Simulation summary

r2SCAN+D3(BJ) predicts that Sb4Se2S3 [C2/c] (remark: doubtful: two programs disagree under rev-vdW-DF2) has an electron effective mass of 0.68 m_e.
DFT (LDA) gives PdKCsSi2 [P-6m2] an electron effective mass of 0.34 m_e.
HSE06+D3 predicts that GaIn2Se2S [P3m1] has an electron effective mass of 0.16 m_e.
DFT (LDA) predicts that RbTe [Pbam] ([100] axis strained uniaxially by +2.4%) (remark: doubtful) has an electron effective mass of 0.87 m_e.
DFT-PBEsol predicts that CaSrCsO6Br [R3] has an electron effective mass of 0.84 m_e.
GLLB-SC gives O3-sodium cobalt oxide ([1-100] axis strained uniaxially by +0.5%) (remark: doubtful) an electron effective mass of 1.41 m_e.
WC predicts that Pb2HgS2Te [Cm] has an electron effective mass of 0.25 m_e.
DFT-r2SCAN predicts that Zn3CdGa2N2O4 [P1] (+1.5% uniaxial strain along [100]) has an electron effective mass of 0.16 m_e.
DFT-r2SCAN predicts that copper aluminum diselenide [P42/m] has an electron effective mass of 0.52 m_e.
DFT-PBEsol gives AlInCu2SSe3 [P1] an electron effective mass of 0.07 m_e.
N12 predicts that Al4As3Sb [R3m] ([0001] axis strained uniaxially by -1%) has an electron effective mass of 0.33 m_e.
DFT-HSE06 gives GaIrTiBe [F-43m] an electron effective mass of 3.22 m_e.
DFT-HSE06 gives CaNaAuGeS4 [C2] (-1.5% biaxial strain in the (010) plane) an electron effective mass of 0.55 m_e.
SG4 predicts that Cd3SbI3 [Pm] has an electron effective mass of 0.14 m_e.
DFT (LDA) predicts that mercurous iodide [I4/mmm] (external pressure of 0.5 GPa) has an electron effective mass of 0.19 m_e.
DFT (LDA) predicts that AuS2I [C2221] has an electron effective mass of 0.70 m_e.
r2SCAN+D3(BJ) gives TiSeHBr [R3m] an electron effective mass of 1.24 m_e.
r2SCAN-L gives Al2BaB2O7 [Cmcm] an electron effective mass of 0.47 m_e.
DFT-r2SCAN gives FeSbSe [P21/c] ((001) in-plane biaxial strain of -2.4%) an electron effective mass of 3.38 m_e.
DFT-PBEsol gives CdBaAsF [P4/nmm] an electron effective mass of 0.24 m_e.
DFT-PBEsol gives ScYNa2Te4 [P2/m] (remark: doubtful) an electron effective mass of 0.52 m_e.
r2SCAN+rVV10 gives SbB3N4 [Cm] an electron effective mass of 0.50 m_e.
SG4 predicts that In5P3As2 [C2] (remark: doubtful: the gap is so narrow that the bands may be inverted) has an electron effective mass of 0.02 m_e.
DFT-r2SCAN predicts that Mg5TeSe4 [Immm] (+2% biaxial strain in the (100) plane) (remark: doubtful) has an electron effective mass of 0.30 m_e.
HISS predicts that C18H4F4N4S4 [P-1] (remark: doubtful) has an electron effective mass of 2.50 m_e.
r2SCAN+D3(BJ) gives GaInSeTe [P-6m2] an electron effective mass of 0.09 m_e.
DFT-r2SCAN predicts that TaCs3Se4 [I-42m] has an electron effective mass of 0.94 m_e.
rVV10 gives C2H8MgN2O4S2 [P21/c] (external pressure of 8 GPa) an electron effective mass of 1.16 m_e.
DFT-PBEsol predicts that ZnAg2Cl4 [Aem2] has an electron effective mass of 0.35 m_e.
DFT-r2SCAN gives antiperovskite Sr3GeO [Pnma] (+1.5% biaxial strain in (001), no Poisson relaxation) an electron effective mass of 0.21 m_e.
optPBE-vdW gives SnWO5 [C2] (+1% uniaxial strain along [010]) an electron effective mass of 1.30 m_e.
r2SCAN+D3(BJ) predicts that Al2GaAs3 [P3m1] ((0001) in-plane biaxial strain of +2.4%) has an electron effective mass of 0.11 m_e.